As<sub>3</sub>Ga<sub>7</sub>PSb<sub>3</sub> (space group P1, triclinic) | HSEsol (remark: doubtful: it includes the strain energy of another functional's geometry) | energy of mixing from Ga7As4Sb3 and Ga7P4Sb3 in the R3 structure -1.517 meV/atom